## La3BiO7 in Cmcm
DFT-r2SCAN results
computed energy band gap: 1.91 eV

## In4CuNa(1 1 2) surface in Cmcm
DFT-r2SCAN results
adsorption energy of the undissociated N2 molecule with the r²SCAN meta-GGA: -0.14 eV

## La5Sn4 in Pnma, (101) surface
DFT-r2SCAN results
WF: 3.48 eV

## In2LiI3 in Pnma
r2SCAN+rVV10 results
V/N: 36.1 Å^3/atom

## Zn2OSe in I-42d, (103) surface
DFT-r2SCAN results
surface energy γ: 0.65 J m⁻²

## β′-lithium zirconium phosphate
r2SCAN+rVV10, with faces that a learned potential relaxed and DFT didn't results
nanoparticle formation energy ΔEf at a size of 5 nm, using slab models relaxed only with a machine-learned interatomic potential: -2.837 eV per atom

## Ga2HgTe2 in R-3m
G0W0 from r2SCAN results
computed G₀W₀ gap: 1.16 eV

## Lu8Y7MoO24 in P-3m1
r2SCAN0 results
net spin moment: 0.00 μB per atom

## Hf2S3 in C2/m
r2SCAN+rVV10 results
V/N: 19.5 Å^3/atom

## Mg2NbN3 in C2/c
MS2 results
density ρ: 4.17 g/cc

## monoclinic iron germanide(3 1 -2) surface
DFT-r2SCAN results
WF: 4.58 eV

## GaBiO3 in Pcca
G0W0 from r2SCAN (with r2SCAN's spin-orbit coupling added) results
smallest direct bandgap in single-shot GW (G₀W₀) with spin–orbit effects: 3.41 eV
computed Eg,dir − Eg (G0W0+SOC): 0.08 eV

## dicalcium ruthenate in P21/c
DFT-r2SCAN results
ΔEf: -2.38 eV per atom

## Zr6ON(11-23) surface in R-3
DFT-r2SCAN results
WF: 3.71 eV

## CaFe2O4-type strontium yttrium oxide
the study of doping limits (r2SCAN, against HSE06's band edges) results
depth of the n-type pinning level below the bottom of the conduction band: 0.34 eV
p-type dopability limit above the valence band edge: 0.78 eV

## Mg6BaGe2 in P4/mmm, compare: mixture
RPBE against the same mixture relaxed again results
E_RPBE(compound) − E_RPBE(competing-phase mixture): 26 meV/atom

## CdBa2S3(0 0 1) surface in Pnma
HSE06, as a correction to r2SCAN+rVV10 results
remark: from the mean of two faces 1.1 eV apart
HSE06 ionisation potential (IP): 5.33 eV
EA (HSE06): 2.17 eV

## ordered Hf0.125Ti0.875O2(0 1 2) surface in P1
DFT-r2SCAN results
surface energy γ: 1.04 J m⁻²

## LaVSb3 in Pbcm
r2SCAN+rVV10 results
ΔEf: -0.74 eV per atom

## stannite copper magnesium tin selenide
derived from HSE06, and from the study of doping limits (r2SCAN+rVV10, against HSE06's band edges) results
energy difference between the n-type and p-type doping limits: 0.50 eV

## HgAg2SiTeSe3 in Cm
G0W0 with spin-orbit coupling results
computed energy band gap: 0.86 eV

## SrLaNi8B2 in P6/mmm
DFT-PBEsol results
V/N: 12.6 Å^3/atom

## Al2HfGe(1 1 2) surface in I4/mmm, sites: 1
RPA, on RPBE's structures results
fluorine adsorption energy in the random phase approximation: -1.48 eV

## GeO in P212121, (110) surface
DFT-r2SCAN results
surface energy γ: 0.30 J m⁻²

## gallium(III) telluride in Cc
r2SCAN+rVV10 results
V/N: 31.2 Å^3/atom

## CuMn3 in C2/m
DFT-r2SCAN results
modulus of rigidity (G): 56 GPa
elastic modulus: 141 GPa

## Sn2Rh2Hf in Pmmn, neutral Hf vacancy (VHf), in the hafnium-rich limit
DFT-r2SCAN results
energy of formation: 2.72 eV

## InCdPS in R3m
DFT-r2SCAN results
ΔEf: -0.58 eV per atom

## La3InTe6 in Pnnm
the study of doping limits (r2SCAN, against HSE06's band edges) results
depth of the n-type pinning level below the bottom of the conduction band: -0.06 eV

## LiBi in P4/mmm, (201) surface
DFT-r2SCAN results
WF: 3.73 eV

## CsSbTe2 in R-3m
r2SCAN+rVV10 results
K0: 30 GPa

## Ti2Zr2C3(2 0 1) surface in C2/m
DFT-r2SCAN results
WF: 3.41 eV